## monoclinic MgCd2ZnTe4 (space group Cm, No. 8)
DFT (LDA) results
remark: doubtful: it includes the strain energy of another functional's geometry
E_f: -0.5 eV atom⁻¹

## tetragonal ZrGe5N8 (space group I-4, No. 82), neutral V_Ge (site 2 of 2), calculated in a cell of 28 atoms
vdW-DF-cx results
remark: doubtful: the cell, or its vacuum, may be too small for this result
net spin magnetization integrated over the cell: 2 μB
largest single-site spin moment (m_max): 0.471 μB

## tetragonal Zr2Nb2Pd (space group I4/mmm, No. 139), neutral V_Pd, relative to the pure elements, supercell of 25 atoms
mBEEF results
remark: doubtful: it includes the strain energy of another functional's geometry
ΔE_f: 2.5 eV

## cubic InGa6AlN8 (space group F-43m, No. 216), neutral V_N (next to 1 Al and 3 Ga), calculated in a cell of 32 atoms
DFT-HSE06 results
remark: doubtful
net spin magnetization integrated over the cell: 0.500 μB
largest single-site spin moment (m_max): 0.075 μB

## Ir4InSe8 (space group I-4m2), Rh substituting for Ir, 1 in 8
r²SCAN+SOC results
density of electronic states g(E) within roughly 0.4 eV on either side of the Fermi level: 0.417 states/eV per atom

## RbCuO2 (space group C2/c), Cs substituting for Rb, 1 in 8
DSH results
theoretical largest gap near E_F: 5.447 eV
theoretical E_gap (HOMO-LUMO): 5.447 eV

## cubic inverse perovskite Ca3GeO, Se_O, sublattice concentration 1/8
DFT-PBEsol results
substitution energy: 5.2 eV

## orthorhombic TaTiCo6 (space group Cmmm, No. 65)
EAM (force field) results
TiCo3–TaCo3 mixing energy (I4/mmm endmembers as reference): -1.565 meV atom⁻¹

## full-Heusler FeCo2Ge
DFT-r2SCAN results
largest single-site spin moment (m_max): 3.103 μB

## tetragonal SrBe2P2 (space group I4/mmm, No. 139)
mTASK results
remark: doubtful
direction-averaged hole mass m_h (harmonic mean): 0.315 m_0

## tetragonal Ta2Ru(001) surface (space group I4/mmm, No. 139), 4.8 Å thick layer
vdW-DF2 results
density of electronic states g(E) within roughly 0.2 eV on either side of the Fermi level: 1.232 states/eV per atom

## tetragonal Au2Cu2SnSb(100) surface (space group I4mm, No. 107), 8.3 Å thick layer
DFT-r2SCAN results
WF: 4.5 eV